Task: estimate the DD-r2SCANH+SOC result for C4H7I2NO2 [Cc].
Answer: calculated band gap Eg 4.73 eV

Q: What does MS1 give for CsIH6 [R-3m]?
A: The volume per atom is 20.6 Å³/atom.

Task: estimate the vdW-DF-cx result for La2Te2S [R-3m] (+3% biaxial strain in the (0001) plane).
Answer: calculated direct band gap 1.387 eV

Q: What does PET-OMat-S (machine-learned potential) give for Hf3TiFe2 [Amm2]?
A: The shear modulus (VRH average) is 45.21 GPa, the VRH Young's modulus is 120.9 GPa, the polycrystalline Poisson's ratio ν (Hill average) is 0.337, the vL (polycrystal) is 4.005 km/s, the transverse wave speed cT in a polycrystalline solid is 1.986 km/s and the Debye temperature (elastic) is 259.2 K.

Task: estimate the PBEsol result for Sr2Pt4AgAs3 [P-4m2] (remark: doubtful).
Answer: average DOS within approximately ±0.2 eV of the Fermi level 0.482 states/eV per atom

Q: What does HSE06 give for TiRu4In [F-43m]?
A: The ΔEf is 0.02 eV per atom.

Task: estimate the HSE06 result for CuAl6 [C2/m] (pressurized to 10 GPa).
Answer: average DOS within approximately ±0.2 eV of the Fermi level 0.251 states/eV per atom

Task: estimate the PBEsol result for Ni3In2Bi [P-6m2].
Answer: volume per atom 17.6 Å³/atom

Task: estimate the r2SCAN result for Cs2CaMnF6 [P4/mmm].
Answer: max. atomic spin moment ms 4.620 μB

Task: estimate the r2SCAN result for TiBi2ScO6 [R3].
Answer: shear modulus (VRH average) 42.18 GPa, VRH Young's modulus 113.5 GPa, stiffness matrix element C11 212.8 GPa, stiffness matrix element C12 151.6 GPa, stiffness matrix element C13 74.56 GPa and stiffness matrix element C33 141.4 GPa

Task: estimate the PBEsol result for Mg3Y4Ga [P4/mmm] ((001) biaxial strain, ε = +1.5%).
Answer: average DOS within approximately ±0.2 eV of the Fermi level 1.022 states/eV per atom, E_strain 1.548 meV per atom and half-trace of the in-plane stress tensor (compression negative) 0.686 GPa

Task: estimate the M06-SX result for Pb6S5Se [C2/m] (-0.8% uniaxial strain along [100]).
Answer: calculated band gap Eg 0.83 eV

Task: estimate the LDA (VWN) result for W3Sn [Pm-3n].
Answer: calculated band gap Eg 0.00 eV

Q: What does rVV10 give for CTe2 [P42/mnm]?
A: The volume per atom is 35.1 Å³/atom.

Q: What does r2SCAN+D3(BJ) give for C28H20N2O4 [C2/c]?
A: The minimum first-shell distance around N is 1.382 angstrom and the longest N–X distance (X = first-shell neighbor) is 1.448 angstrom.

Task: estimate the r2SCAN+SOC result for Pr2Ru2Al2C [C2/m].
Answer: total magnetic moment per atom 0.63 Bohr magnetons per atom

Q: What does PBEsol give for PtPdSb4 [Imma]?
A: The ΔEf is -0.30 eV per atom.

Task: estimate the MS-B86bl result for Au2CuAlTe4 [P1] (remark: doubtful: it includes the strain energy of another functional's geometry).
Answer: energy relative to the I-42m ordering 4.074 meV per atom

Q: What does HSE06 give for CaPtO3 [P63mc]?
A: The ΔEf is -1.43 eV per atom.

Q: What does PBEsol give for Ga3BNAs3 [Cm]?
A: The ΔEf is -0.07 eV per atom.

Q: What does PET-OMat-S (machine-learned potential) give for SnPtS4 [Imma]?
A: The volume per atom is 23.0 Å³/atom.

Task: estimate the HSE06 result for MgZnIn4Se8 [R3m].
Answer: unit-cell parameter a 7.993 angstrom, cell length c 19.41 angstrom, volumetric mass density 5.478 g cm⁻³ and mean distance to the closest neighbouring atom 2.629 angstrom

Task: estimate the PBEsol result for Sr2CdAuZn4 [Pm] (remark: doubtful: it relaxed to a cell whose proportions differ from the given one's by over 8%).
Answer: volume per atom 21.3 Å³/atom

Q: What does LDA give for Se2S [P1] ((001) biaxial strain, ε = -1.2%) (remark: doubtful)?
A: The harmonic mean of the directional hole effective masses is 1.217 mₑ.